First-principles data

Crystal & System & Functional & Remark & Result \\
\hline
rutile modification of TiO2 & (101) film strained 50% of the way to the lattice of RuO2, space group P21/c, the ideal rutile cell's axes, single domain at 0 K and fixed strain & r²SCAN+rVV10 with PBEsol's Born charges and ε∞ & this method missed its lab check; functionals disagree over twofold along one direction; undoped rutile TiO2 comes out much too soft & lowest principal static permittivity 195; middle principal static permittivity 232; highest principal static permittivity 349 \\
perovskite-phase SrHfO3 with 2 gallium substituted for hafnium and 1 oxygen vacancy for every 8 formula units & lowest arrangement found, stress-free, space group Amm2, pseudocubic axes a ≤ b ≤ c, single domain at 0 K and fixed strain & LDA & the same calculation in r2SCAN+rVV10 missed its lab check; its symmetry isn't settled & lowest principal static permittivity 20.9; middle principal static permittivity 28.5; lower bound on the highest principal static permittivity 33 \\
rutile TiO2 with 3 Ga for Ti and 1 interstitial Ga in 16 formula units & lowest arrangement found, stress-free, space group P1, the ideal rutile cell's axes a ≤ b, single domain at 0 K and fixed strain & LDA & the same calculation in r2SCAN+rVV10 missed its lab check; the rutile cell can't hold a distortion that may lower it; undoped rutile TiO2 comes out much too soft & lowest principal static permittivity 36.4; middle principal static permittivity 46.3; highest principal static permittivity 52.4 \\
rutile TiO2 with 1 Mg substituting for Ti and 1 Mg interstitial per 8 formula units & lowest in energy of the configurations sampled, zero-stress P1 structure, undistorted rutile axes a ≤ b, monodomain at 0 K with strain held fixed & PBEsol & the same calculation in r2SCAN+rVV10 missed its lab check; undoped rutile TiO2 comes out much too soft & lowest principal static permittivity 12.7; middle principal static permittivity 46.7; highest principal static permittivity 54.7 \\
8-formula-unit BaTiO3 perovskite supercell with 7 Ca substituted for Ba & one quasi-random cell, stress-free, space group Pm, pseudocubic axes a ≤ b ≤ c, single domain at 0 K and fixed strain & PBEsol & the same calculation in r2SCAN+rVV10 missed its lab check; the cell is polar, so this may be a frozen ferroelectric's response & lowest principal static permittivity 38.0; middle principal static permittivity 78.8; highest principal static permittivity 194 \\
rutile modification of TiO2 & (101) film at -1% biaxial strain, space group P21/c, the ideal rutile cell's axes, single domain at 0 K and fixed strain & LDA & the same calculation in r2SCAN+rVV10 missed its lab check; functionals disagree over twofold along one direction; undoped rutile TiO2 comes out much too soft & lowest principal static permittivity 157; middle principal static permittivity 158; highest principal static permittivity 263 \\
(111) superlattice composed of the perovskites SrTiO3 and BaTiO3 & 1/1 cation-layer stacking, stress-free R3m structure, apc ≤ bpc ≤ cpc, monodomain, fixed strain, T = 0 K & r²SCAN+rVV10 with PBEsol's Born charges and ε∞ & this method missed its lab check; functionals disagree over twofold along one direction; the cell is polar, so this may be a frozen ferroelectric's response; omits the quantum motion that keeps real SrTiO3 non-polar & lowest principal static permittivity 60.6; middle principal static permittivity 132; highest principal static permittivity 132 \\
TiO2 in the rutile structure with La on 2 of the Ti sites and H on 2 of the interstitial sites in 8 formula units & lowest in energy of the configurations sampled, zero-stress P1 structure, undistorted rutile axes a ≤ b, monodomain at 0 K with strain held fixed & PBEsol & the same calculation in r2SCAN+rVV10 missed its lab check; the rutile cell is probably only metastable; the rutile cell is partly reconstructed; functionals disagree over twofold along one direction; functionals disagree on whether it's polar; the cell is polar, so this may be a frozen ferroelectric's response; undoped rutile TiO2 comes out much too soft & lowest principal static permittivity 12.0; middle principal static permittivity 36.0; highest principal static permittivity 55.4 \\
anatase TiO2 co-doped with 1 Er and 1 Ta on Ti sites per 8 formula units & lowest in energy of the arrangements tried, relaxed to σij = 0, P1 space group, ideal anatase frame with a ≤ b, one domain, fixed-strain response at 0 K & r²SCAN+rVV10 with PBEsol's Born charges and ε∞ & this method missed its lab check; the cell is polar, so this may be a frozen ferroelectric's response & lowest principal static permittivity 21.6; middle principal static permittivity 54.9; highest principal static permittivity 71.4 \\
perovskite SrTiO3 with 1 Zr for Ti in 4 formula units & (110) film at +2% biaxial strain, space group P1, pseudocubic axes a ≤ b, single domain at 0 K and fixed strain & r²SCAN+rVV10 with PBEsol's Born charges and ε∞ & this method missed its lab check; for one orientation of the dopants; the cell is polar, so this may be a frozen ferroelectric's response; omits the quantum motion that keeps real SrTiO3 non-polar & lowest principal static permittivity 44.6; middle principal static permittivity 69.5; highest principal static permittivity 85.6 \\
(001) superlattice composed of the perovskites SrTiO3 and CaHfO3 & 1 and 1 cation planes in turn, stress-free, space group Pc, pseudocubic axes a ≤ b, single domain at 0 K and fixed strain & LDA & the same calculation in r2SCAN+rVV10 missed its lab check; the cell is polar, so this may be a frozen ferroelectric's response; omits the quantum motion that keeps real SrTiO3 non-polar & lowest principal static permittivity 33.5; middle principal static permittivity 56.0; highest principal static permittivity 73.1 \\
rutile-phase TiO2 containing 2 Sc in place of Ti and 1 vacant O site per 12 formula units & lowest arrangement found, stress-free, space group Pm, the ideal rutile cell's axes a ≤ b, single domain at 0 K and fixed strain & LDA & the same calculation in r2SCAN+rVV10 missed its lab check; the rutile cell can't hold a distortion that may lower it; the cell is polar, so this may be a frozen ferroelectric's response; undoped rutile TiO2 comes out much too soft & lowest principal static permittivity 56.7; middle principal static permittivity 67.4; highest principal static permittivity 104 \\
TiO2 in the rutile structure with La on 1 of the Ti sites and H on 1 of the interstitial sites in 8 formula units & lowest in energy of the configurations sampled, zero-stress P1 structure, undistorted rutile axes a ≤ b, monodomain at 0 K with strain held fixed & PBEsol & the same calculation in r2SCAN+rVV10 missed its lab check; the rutile cell is partly reconstructed; undoped rutile TiO2 comes out much too soft & lowest principal static permittivity 15.5; middle principal static permittivity 51.2; highest principal static permittivity 53.5 \\
8-formula-unit SrTiO3 perovskite supercell with 4 Sn substituted for Ti & one quasi-random cell, stress-free, space group Cc, pseudocubic axes a ≤ b ≤ c, single domain at 0 K and fixed strain & PBEsol & the same calculation in r2SCAN+rVV10 missed its lab check; the cell is polar, so this may be a frozen ferroelectric's response; its symmetry isn't settled; omits the quantum motion that keeps real SrTiO3 non-polar & lowest principal static permittivity 33.0; middle principal static permittivity 41.4; highest principal static permittivity 71.6 \\
perovskite SrTiO3 with 1 Ge for Ti in 8 formula units & stress-free, space group R-3, pseudocubic axes a ≤ b ≤ c, single domain at 0 K and fixed strain & LDA & the same calculation in r2SCAN+rVV10 missed its lab check; functionals disagree over twofold along one direction; functionals disagree on whether it's polar; its symmetry isn't settled; omits the quantum motion that keeps real SrTiO3 non-polar & lowest principal static permittivity 225; middle principal static permittivity 225; highest principal static permittivity 303 \\
TiO2 in the rutile structure with Al on 1 of the Ti sites and H on 1 of the interstitial sites in 8 formula units & lowest in energy of the configurations sampled, zero-stress P1 structure, undistorted rutile axes a ≤ b, monodomain at 0 K with strain held fixed & PBEsol & the same calculation in r2SCAN+rVV10 missed its lab check; undoped rutile TiO2 comes out much too soft & lowest principal static permittivity 80.1; middle principal static permittivity 95.1; highest principal static permittivity 185 \\
anatase TiO2:Si (3 Si_Ti per 8 f.u.) & single SQS, zero stress, space group P2, ideal anatase axes with a ≤ b, single domain at 0 K and constant strain & r²SCAN+rVV10 with PBEsol's Born charges and ε∞ & this method missed its lab check & lowest principal static permittivity 20.2; middle principal static permittivity 23.7; highest principal static permittivity 30.5 \\
TiO2 in the rutile structure with La on 2 of the Ti sites and Li on 2 of the interstitial sites in 8 formula units & lowest arrangement found, stress-free, space group Ima2, the ideal rutile cell's axes a ≤ b, single domain at 0 K and fixed strain & r²SCAN+rVV10 with PBEsol's Born charges and ε∞ & this method missed its lab check; the cell is polar, so this may be a frozen ferroelectric's response; undoped rutile TiO2 comes out much too soft & lowest principal static permittivity 20.8; middle principal static permittivity 25.6; highest principal static permittivity 43.7 \\
a (110) superlattice of rutile TiO2 and HfO2 & 2 and 2 cation planes in turn, stress-free, space group P-1, the ideal rutile cell's axes a ≤ b, single domain at 0 K and fixed strain & LDA & the same calculation in r2SCAN+rVV10 missed its lab check; undoped rutile TiO2 comes out much too soft & lowest principal static permittivity 24.5; middle principal static permittivity 43.4; highest principal static permittivity 83.1 \\
Ruddlesden-Popper Sr4Hf3O10 & stress-free, space group P21/c, the ideal Ruddlesden-Popper cell's axes a ≤ b, single domain at 0 K and fixed strain & LDA & the Ruddlesden-Popper cell can't hold tilts that may lower it & lowest principal static permittivity 19.2; middle principal static permittivity 24.2; highest principal static permittivity 29.9 \\
Si-doped rutile TiO2 (1 Si replacing Ti in 8 formula units) & stress-free, space group C2/m, the ideal rutile cell's axes a ≤ b, single domain at 0 K and fixed strain & PBEsol & the same calculation in r2SCAN+rVV10 missed its lab check; undoped rutile TiO2 comes out much too soft & lowest principal static permittivity 76.3; middle principal static permittivity 101; highest principal static permittivity 151 \\
(Zn + Sb)-doped rutile TiO2 (8-f.u. cell, Ti sites substituted with 1 Zn and 2 Sb) & T = 0 K, single domain, strain fixed at the zero-stress geometry, most favorable configuration found, SG Imm2, ideal rutile cell axes, a ≤ b & r²SCAN+rVV10 with PBEsol's Born charges and ε∞ & this method missed its lab check; functionals disagree over twofold along one direction; the cell is polar, so this may be a frozen ferroelectric's response; undoped rutile TiO2 comes out much too soft & lowest principal static permittivity 33.7; middle principal static permittivity 67.5; highest principal static permittivity 217 \\
periodic stack of TiO2 and GeO2 (100) layers sharing one rutile lattice & stress-free stack of alternating 3- and 1-cation-plane slabs, P2/m, ideal rutile coordinate system, evaluated for one domain at 0 K and constant strain & r²SCAN+rVV10 with PBEsol's Born charges and ε∞ & this method missed its lab check; undoped rutile TiO2 comes out much too soft & lowest principal static permittivity 42.9; middle principal static permittivity 69.8; highest principal static permittivity 202 \\
(Y + W)-doped rutile TiO2 (8-f.u. cell, Ti sites substituted with 2 Y and 1 W) & T = 0 K, single domain, strain fixed at the zero-stress geometry, most favorable configuration found, SG Imm2, ideal rutile cell axes, a ≤ b & PBEsol & the same calculation in r2SCAN+rVV10 missed its lab check; the cell is polar, so this may be a frozen ferroelectric's response; undoped rutile TiO2 comes out much too soft & lowest principal static permittivity 19.3; middle principal static permittivity 41.7; highest principal static permittivity 96.5 \\